First-principles data

At the WC level, a (1 1 0)-oriented cubic potassium germanium fluoride surface (t_film = 5.8 Å) (remark: doubtful: it includes the strain energy of another functional's geometry) shows a specific surface energy of 0.2 J/m2.